Within DFT-LDA, a (10$\bar{1}$1) slab of ScInO$_3$ (space group R$\bar{3}$, No. 148) (13.2-Å-thick slab) is found to have an average nearest-neighbor distance ⟨d$_{NN}$⟩ of 2.018 Å, a film thickness t from the outermost nuclear positions of 12.56 Å and a min. internuclear distance of 1.925 Å.
Within DFT (PBEsol), a (100) slab of Sr$_2$ZrTiO$_6$ (space group I4/m, No. 87) (5.6-Å-thick slab) is found to have an average nearest-neighbor distance ⟨d$_{NN}$⟩ of 2.007 Å, a film thickness t from the outermost nuclear positions of 4.788 Å and a min. internuclear distance of 1.767 Å.
Within DFT (PBEsol), a (001) slab of m-hafnium oxide (7.8-Å-thick slab) is found to have an average nearest-neighbor distance ⟨d$_{NN}$⟩ of 1.980 Å, a film thickness t from the outermost nuclear positions of 7.157 Å and a min. internuclear distance of 1.960 Å.
A (110) slab of Ga$_2$PAs (space group Pmc2$_1$, No. 26) (3.4-Å-thick slab) was studied in DFT (PBE), where its average nearest-neighbor distance ⟨d$_{NN}$⟩ equals 2.353 Å, its film thickness t from the outermost nuclear positions equals 1.970 Å and its min. internuclear distance equals 2.322 Å.
Within PBE+D3(BJ), a sheet of 2H-SnS2 (space group P-3m1) (1 layer) is found to have an average nearest-neighbor distance ⟨d$_{NN}$⟩ of 2.585 Å, a thickness between the outermost atoms of 2.973 Å and an a-axis length of 3.663 Å.
Within DFT-LDA, a (100) slab of zirconia (space group P4$_2$/nmc, No. 137) (8.9-Å-thick slab) is found to have an average nearest-neighbor distance ⟨d$_{NN}$⟩ of 2.050 Å, a film thickness t from the outermost nuclear positions of 7.235 Å and a min. internuclear distance of 2.004 Å.
The (11-20) surface of TiSiC2 (space group R3m) (9.6 Å film) was studied in DFT (PBE), where its average nearest-neighbor distance ⟨d$_{NN}$⟩ equals 1.901 Å, its film thickness t from the outermost nuclear positions equals 8.250 Å and its min. internuclear distance equals 1.814 Å.
Within DFT (PBE), a (11$\bar{2}$0) slab of AgCuCl$_2$ (space group P3m1, No. 156) (5.9-Å-thick slab) is found to have an average nearest-neighbor distance ⟨d$_{NN}$⟩ of 2.333 Å, a film thickness t from the outermost nuclear positions of 4.495 Å and a min. internuclear distance of 2.248 Å.
A (11$\bar{2}$0) slab of TlNaF$_2$ (space group R$\bar{3}$m, No. 166) (3.5-Å-thick slab) was studied in DFT (PBEsol), where its average nearest-neighbor distance ⟨d$_{NN}$⟩ equals 2.241 Å, its film thickness t from the outermost nuclear positions equals 2.339 Å and its min. internuclear distance equals 2.190 Å.
Within r2SCAN meta-GGA, a (11$\bar{2}$0) slab of C$_2$Si (space group P3m1, No. 156) (8.8-Å-thick slab) is found to have an average nearest-neighbor distance ⟨d$_{NN}$⟩ of 1.664 Å, a film thickness t from the outermost nuclear positions of 7.675 Å and a min. internuclear distance of 1.425 Å.
Within DFT (PBE), a (010) slab of NbWMo$_2$ (space group Cmm2, No. 35) (4.5-Å-thick slab) is found to have an average nearest-neighbor distance ⟨d$_{NN}$⟩ of 2.574 Å, a film thickness t from the outermost nuclear positions of 2.417 Å and a min. internuclear distance of 2.488 Å.
A (100) slab of FeB-type titanium monosilicide (6.4-Å-thick slab) was studied in DFT-LDA, where its average nearest-neighbor distance ⟨d$_{NN}$⟩ equals 2.413 Å, its film thickness t from the outermost nuclear positions equals 4.768 Å and its min. internuclear distance equals 2.352 Å.
Within DFT (PBE), a (111) film of aluminum (approximately 12 Å thick, with Ti on the outermost Al sites) is found to have an average nearest-neighbor distance ⟨d$_{NN}$⟩ of 2.790 Å, a thickness between the outermost atoms of 9.063 Å and a first-neighbor distance from a substitutional site to the film's host atoms of 2.781 Å.
A (10$\bar{1}$0) slab of AgTiGe (space group P$\bar{6}$2m, No. 189) (11.7-Å-thick slab) was studied in DFT (PBE), where its average nearest-neighbor distance ⟨d$_{NN}$⟩ equals 2.609 Å, its film thickness t from the outermost nuclear positions equals 9.948 Å and its min. internuclear distance equals 2.522 Å.
The (10-10) surface of ZrNbC2 (space group R-3m) (3.7 Å film) was studied in DFT (PBEsol), where its average nearest-neighbor distance ⟨d$_{NN}$⟩ equals 2.117 Å, its film thickness t from the outermost nuclear positions equals 2.400 Å and its min. internuclear distance equals 2.048 Å.
A (001) slab of Ti$_3$Te$_4$ (space group C2/m, No. 12) (12.4-Å-thick slab) was studied in DFT (PBE), where its average nearest-neighbor distance ⟨d$_{NN}$⟩ equals 2.675 Å, its film thickness t from the outermost nuclear positions equals 11.40 Å and its min. internuclear distance equals 2.572 Å.
Within DFT (PBEsol), a (001) slab of orthorhombic calcium bromide (8.6-Å-thick slab) is found to have an average nearest-neighbor distance ⟨d$_{NN}$⟩ of 2.777 Å, a film thickness t from the outermost nuclear positions of 6.840 Å and a min. internuclear distance of 2.755 Å.
A sheet of HfSn$_3$Te$_6$S$_2$ was studied in r2SCAN meta-GGA, where its average nearest-neighbor distance ⟨d$_{NN}$⟩ equals 2.757 Å, its thickness between the outermost atoms equals 3.840 Å, its a-axis length equals 3.920 Å, its unit cell dimension b equals 14.08 Å, its mean bond length at the S site for 3-fold coordination equals 2.630 Å and its mean bond length at the Te site for 3-fold coordination equals 2.936 Å.
A (11$\bar{2}$0) slab of Al$_2$CS (space group P3m1, No. 156) (5.2-Å-thick slab) was studied in DFT (PBEsol), where its average nearest-neighbor distance ⟨d$_{NN}$⟩ equals 1.997 Å, its film thickness t from the outermost nuclear positions equals 3.809 Å and its min. internuclear distance equals 1.847 Å.
Within DFT (PBEsol), a (100) slab of PdSeS (space group Pca2$_1$, No. 29) (11.4-Å-thick slab) is found to have an average nearest-neighbor distance ⟨d$_{NN}$⟩ of 2.267 Å, a film thickness t from the outermost nuclear positions of 9.645 Å and a min. internuclear distance of 2.209 Å.
Within DFT (PBE), a (100) slab of TiNbGe$_2$Si$_2$ (space group C2, No. 5) (6.4-Å-thick slab) is found to have an average nearest-neighbor distance ⟨d$_{NN}$⟩ of 2.588 Å, a film thickness t from the outermost nuclear positions of 4.710 Å and a min. internuclear distance of 2.522 Å.
Within DFT (PBE), a (11$\bar{2}$0) slab of Ga$_2$NAs (space group P3m1, No. 156) (3.6-Å-thick slab) is found to have an average nearest-neighbor distance ⟨d$_{NN}$⟩ of 2.003 Å, a film thickness t from the outermost nuclear positions of 2.905 Å and a min. internuclear distance of 1.861 Å.
Within DFT (PBE), a (10$\bar{1}$0) slab of NiAs-type manganese telluride (14.6-Å-thick slab) (remark: not the ground state) is found to have an average nearest-neighbor distance ⟨d$_{NN}$⟩ of 2.816 Å, a film thickness t from the outermost nuclear positions of 13.50 Å and a min. internuclear distance of 2.743 Å.
A (11$\bar{2}$0) slab of MgZn$_2$O$_3$ (space group P3m1, No. 156) (9.8-Å-thick slab) was studied in DFT (PBE), where its average nearest-neighbor distance ⟨d$_{NN}$⟩ equals 1.944 Å, its film thickness t from the outermost nuclear positions equals 8.181 Å and its min. internuclear distance equals 1.863 Å.
A (11$\bar{2}$0) slab of Sn$_3$SeTe$_2$ (space group P$\bar{3}$m1, No. 164) (6.6-Å-thick slab) was studied in DFT (PBEsol), where its average nearest-neighbor distance ⟨d$_{NN}$⟩ equals 2.966 Å, its film thickness t from the outermost nuclear positions equals 4.236 Å and its min. internuclear distance equals 2.841 Å.
A (001) film of nickel germanide (approximately 12 Å thick, with Si on the outermost Ge sites) was studied in DFT (PBEsol), where its average nearest-neighbor distance ⟨d$_{NN}$⟩ equals 2.300 Å, its thickness between the outermost atoms equals 9.609 Å and its first-neighbor distance from a substitutional site to the film's host atoms equals 2.213 Å.
A (110) slab of β-yttrium disilicate (space group C2/m, No. 12) (10.8-Å-thick slab) was studied in DFT (PBE), where its average nearest-neighbor distance ⟨d$_{NN}$⟩ equals 1.748 Å, its film thickness t from the outermost nuclear positions equals 9.696 Å and its min. internuclear distance equals 1.627 Å.
Within PBE+D3(BJ), a sheet of BiSbI$_6$ (space group R3, No. 146) (1 ML) is found to have an average nearest-neighbor distance ⟨d$_{NN}$⟩ of 3.045 Å, a thickness between the outermost atoms of 3.610 Å and an a-axis length of 7.474 Å.
A (311) film of gold (approximately 12 Å thick, with Co on the outermost Au sites) was studied in DFT (PBE), where its average nearest-neighbor distance ⟨d$_{NN}$⟩ equals 2.718 Å, its thickness between the outermost atoms equals 10.38 Å and its first-neighbor distance from a substitutional site to the film's host atoms equals 2.608 Å.
Within DFT (PBEsol), a (11$\bar{2}$0) slab of LiNbO3-type lithium tantalate (7.7-Å-thick slab) is found to have an average nearest-neighbor distance ⟨d$_{NN}$⟩ of 1.903 Å, a film thickness t from the outermost nuclear positions of 7.623 Å and a min. internuclear distance of 1.793 Å.
Within DFT (PBEsol), a (010) slab of HfTiGe$_2$ (space group Amm2, No. 38) (5.7-Å-thick slab) is found to have an average nearest-neighbor distance ⟨d$_{NN}$⟩ of 2.671 Å, a film thickness t from the outermost nuclear positions of 4.108 Å and a min. internuclear distance of 2.593 Å.
A sheet of CdTeMoO$_6$ (space group P$\bar{4}$2$_1$m, No. 113) (1 ML) was studied in r²SCAN+D3(BJ), where its average nearest-neighbor distance ⟨d$_{NN}$⟩ equals 1.863 Å, its thickness between the outermost atoms equals 7.809 Å and its a-axis length equals 5.259 Å.